Calculated properties

Hf₃Ti₃Sn (#176); r²SCAN; plasma frequency 1.37 eV; rms Fermi velocity 1.33 ×10⁵ m/s; resistivity times mean free path 38.2 ×10⁻¹⁶ Ω m²; lowest plasma frequency 1.35 eV; highest plasma frequency 1.40 eV; resistivity times mean free path along best axis 36.9 ×10⁻¹⁶ Ω m²
Ti₂V₅Mo₂ (#12); r²SCAN; plasma frequency 3.15 eV; rms Fermi velocity 2.36 ×10⁵ m/s; resistivity times mean free path 12.9 ×10⁻¹⁶ Ω m²; lowest plasma frequency 2.32 eV; highest plasma frequency 4.23 eV; resistivity times mean free path along best axis 7.34 ×10⁻¹⁶ Ω m²
Mn3Al (Pmmm); r²SCAN; plasma frequency 2.62 eV; rms Fermi velocity 2.83 ×10⁵ m/s; resistivity times mean free path 21.4 ×10⁻¹⁶ Ω m²; lowest plasma frequency 1.38 eV; highest plasma frequency 3.93 eV; resistivity times mean free path along best axis 10.1 ×10⁻¹⁶ Ω m²
Hf2MnPd (Fm-3m); r²SCAN; plasma frequency 4.60 eV; rms Fermi velocity 3.75 ×10⁵ m/s; resistivity times mean free path 9.21 ×10⁻¹⁶ Ω m²
ScNi₅ (#216); r²SCAN; plasma frequency 3.24 eV; rms Fermi velocity 2.16 ×10⁵ m/s; resistivity times mean free path 12.9 ×10⁻¹⁶ Ω m²; spin polarisation of current 15 %
SrAg₂InGe (#44); r²SCAN; plasma frequency 4.55 eV; rms Fermi velocity 6.98 ×10⁵ m/s; resistivity times mean free path 18.5 ×10⁻¹⁶ Ω m²; lowest plasma frequency 3.67 eV; highest plasma frequency 5.49 eV; resistivity times mean free path along best axis 14.7 ×10⁻¹⁶ Ω m²
La₂Sn₅ (#65); r²SCAN; plasma frequency 3.37 eV; rms Fermi velocity 5.81 ×10⁵ m/s; resistivity times mean free path 27.5 ×10⁻¹⁶ Ω m²; lowest plasma frequency 2.44 eV; highest plasma frequency 3.85 eV; resistivity times mean free path along best axis 22.2 ×10⁻¹⁶ Ω m²
Ba₆Ag₅Ga (#71); r²SCAN; plasma frequency 2.87 eV; rms Fermi velocity 3.52 ×10⁵ m/s; resistivity times mean free path 23.0 ×10⁻¹⁶ Ω m²; lowest plasma frequency 2.57 eV; highest plasma frequency 3.28 eV; resistivity times mean free path along best axis 18.2 ×10⁻¹⁶ Ω m²
LaCu3Zn (I4mm); r²SCAN; plasma frequency 4.13 eV; rms Fermi velocity 4.86 ×10⁵ m/s; resistivity times mean free path 15.6 ×10⁻¹⁶ Ω m²; lowest plasma frequency 3.80 eV; highest plasma frequency 4.29 eV; resistivity times mean free path along best axis 14.2 ×10⁻¹⁶ Ω m²
Cr₃RhTe₈ (#166); r²SCAN+rVV10; plasma frequency 3.30 eV; rms Fermi velocity 5.06 ×10⁵ m/s; resistivity times mean free path 24.2 ×10⁻¹⁶ Ω m²; lowest plasma frequency 2.53 eV; highest plasma frequency 3.62 eV; resistivity times mean free path along best axis 19.8 ×10⁻¹⁶ Ω m²
Y2Co3Ru (P63/mmc); r²SCAN; plasma frequency 2.53 eV; rms Fermi velocity 2.59 ×10⁵ m/s; resistivity times mean free path 22.7 ×10⁻¹⁶ Ω m²; lowest plasma frequency 2.10 eV; highest plasma frequency 2.72 eV; resistivity times mean free path along best axis 20.6 ×10⁻¹⁶ Ω m²
ZrCoNiGa (#216); r²SCAN; plasma frequency 3.32 eV; rms Fermi velocity 5.95 ×10⁵ m/s; resistivity times mean free path 27.6 ×10⁻¹⁶ Ω m²; spin polarisation of current 100 %